First-principles data

With r2SCAN + one-dimensional multiphonon theory with HSE06 coupling, we obtain for the C–F complex (C_Si–F_C) in 4H-silicon carbide (hk pair with h on the Si sublattice and k on the C sublattice, net magnetic moment 1 μB when the charge is 0 and 0 μB when it is -1) (remark: such values missed their lab check badly, and real capture can be far faster) an electron capture cross section by direct multiphonon emission at 300 K for the defect in charge state 0 of 2.2e-15 cm².